r2SCAN+SOC run on niobium iridium silicide Nb₂IrSi₂ in C2/m, bismuth incorporated on the silicon sublattice (next to 1 Ir, 7 Nb and 1 Si), on 1 of 12 sublattice sites finished: mean density of states in a window of roughly ±0.4 eV centred on EF = 0.465 states/eV per atom
HSE12s run on intermetallic Pd₂AgGa in P4/mmm, (110) face, film thickness 8.2 Å finished: theoretical energy gap = 0.00 eV
r2SCAN run on MoSi2-type Au2Al in I4/mmm, Zn substituting for Al, 1 in 16 finished: mean density of states in a window of roughly ±0.4 eV centred on EF = 0.243 states/eV per atom
WC run on intermetallic YZn₂Ga, (10-10) film, film thickness ~7 Å, plane indexed on the ordered lattice, La replacing the outermost Y atoms finished: mean density of states in a window of roughly ±0.2 eV centred on EF = 0.529 states/eV per atom
rev-vdW-DF2 run on NbWMo4 in Cmm2 finished: mean density of states in a window of roughly ±0.2 eV centred on EF = 0.514 states/eV per atom
r2SCAN run on intermetallic BaMg₆Zn₄ in P6̄m2, neutral zinc vacancy (9-fold site), 33 atoms per supercell finished: mean density of states in a window of roughly ±0.4 eV centred on EF = 0.407 states/eV per atom
LDA run on AuRbSeS₂ in C2/c, (100) face, film thickness 12.1 Å finished: E_vac − E_VBM = 4.88 eV
rVV10 run on MgBrAt in C2/m, sheet, 2-layer-thick film finished: E_vac − E_VBM = 5.86 eV